## orthorhombic Cd2SnO4, +1.2% shear strain between [001] and [010]
r²SCAN results
remark: without LO-TO splitting
highest zone-center phonon: 611 cm⁻¹

## RuIrCu (space group #129)
PET-OMat-S (machine-learned potential) results
volume: 14 Å³ per atom

## CaRhSi (space group #129)
SCAN results
density of states within about 0.2 eV of the Fermi level: 0.442 states/eV per atom

## Mo2Cr3Fe (space group R-3m), +3% uniaxial strain along [11-20]
LDA results
volume: 12 Å³ per atom

## InAl3Ga3P4Sb3 (space group #8)
r²SCAN results
remark: without LO-TO splitting
highest zone-center phonon: 425 cm⁻¹

## Au2Cu2Sn (space group #107)
PBEsol results
lowest optical phonon at the zone centre (negative if imaginary): 52.38 cm⁻¹

## BaSrH3I (space group #12)
PBEsol results
hole mass (harmonic mean over directions): 0.314 m_e
shear modulus (Hill average): 19.69 GPa
Young's modulus (Hill average): 49.38 GPa
Poisson's ratio (Hill average): 0.254
longitudinal speed of sound in a polycrystal: 3.543 km/s

## BiTlF6 (space group #148), +2.4% biaxial strain in the (10-10) plane
PET-OMat-S (machine-learned potential) results
volume: 21 Å³ per atom

## Ta2VB4 (space group Immm)
PET-OMAD-S (machine-learned potential) results
formation energy: -0.8 eV per atom

## Cs5HBr2F2 (space group #12)
r²SCAN-L results
remark: doubtful: the cell and its end members may not have kept one structure
energy of mixing from Cs5HF4 and Cs5HBr4 in the C2/m structure: 39.22 meV/atom

## rhombohedral Sb2Te3 (space group #166), +0.8% uniaxial strain along [1-100]
r²SCAN0+SOC results
calculated smallest direct gap: 0.506 eV

## ordered CdS0.75Se0.25 (space group #139), -2% uniaxial strain along [100]
LDA results
density of states within about 0.2 eV of the Fermi level: 0.187 states/eV per atom

## InAl3P3As (space group #25)
r²SCAN results
lowest optical phonon at the zone centre (negative if imaginary): 75.53 cm⁻¹
mean lattice thermal conductivity at 300 K: 32.59 W/(m K)
mean lattice thermal conductivity at 300 K with a single isotope of each element: 32.66 W/(m K)

## YZnGa (space group #186), at 4 GPa
MS2 results
volume: 19 Å³ per atom

## CrPt2 (space group #71)
SG4 results
remark: not the ground state; doubtful
transverse speed of sound in a polycrystal: 2.946 km/s
elastic Debye temperature: 408.3 K

## Ti3MoIr2 (space group #65)
PBEsol results
volume: 15 Å³ per atom

## Mo8FeW (space group #2)
r²SCAN results
remark: not the ground state; without LO-TO splitting
highest zone-center phonon: 265 cm⁻¹

## Nb4AsP3 (space group Pmm2), -3% biaxial strain in the (001) plane
LDA results
calculated band gap: 0.0 eV

## AuCu2PSe4 (space group #121)
vdW-DF-cx results
lowest optical phonon at the zone centre (negative if imaginary): -33.00 cm⁻¹

## Ti2Ru3IrAl2 (space group #123)
PET-OMAD-S (machine-learned potential) results
elastic constant C44: 96.84 GPa
Poisson's ratio (Hill average): 0.273
longitudinal speed of sound in a polycrystal: 6.071 km/s
transverse speed of sound in a polycrystal: 3.391 km/s
elastic Debye temperature: 470.3 K

## CaZn4Se4Te (space group #44), +3% shear strain between [100] and [010]
DD-r²SCANH+SOC results
calculated smallest direct gap: 2.254 eV

## CuZn2AlS4 (space group #82)
TASK results
hole mass (harmonic mean over directions): 0.941 m_e

## A15 Ta3Au (space group #223)
HSE12s results
lowest optical phonon at the zone centre (negative if imaginary): 81.63 cm⁻¹

## BaIr2Ni (space group #166)
MS-B86bl results
density of states within about 0.2 eV of the Fermi level: 0.732 states/eV per atom
mean Fermi velocity: 1.212 10⁵ m/s